| crystal | space group | system | theory | remark | result |
|---|---|---|---|---|---|
| AgInSn | F-43m | Ga substituting for In, 1 in 8 | DFT-PBEsol | - | substitutional energy 0.18 eV |
| (010) CoLaC surface | P2_1/c | 9.4 Å film | SevenNet-0 (machine-learned potential) | - | surface energy γ 0.77 J m-2 |
| Pt2Si | P31m | Al dopant on a Pt site (Al_Pt) (11-fold site), 1 in 18 | DFT-PBEsol | doubtful: the cell's symmetry or starting geometry may have kept it from a lower structure | average distance from the impurity site to the 11 nearest atoms 2.756 Å |
| (100) Ag2RhF8 surface | C2/m | 4.8 Å film | DFT-PBEsol | - | surface energy γ 0.21 J m-2 |
| (11-20) Al2CoTi surface | R-3m | 5.5 Å film | DFT-PBEsol | - | net magnetization 0.24 Bohr magnetons per atom |
| (001) Li2O surface | P4_2/mnm | 18.4 Å film | r2SCAN+D4 | - | VBM depth below vacuum 5.14 eV |
| Nb5Ba2O9 | P4/mmm | Ta dopant on a Nb site (Ta_Nb) (5-fold site), 1 in 10 | DFT-PBEsol | - | substitutional energy -0.01 eV |
| (001) K2NiF4-type RuSr2O4 surface | - | 6.3 Å film | vdW-DF-cx | - | density of states N(E) averaged over approximately EF ± 0.2 eV 0.535 states/eV per atom |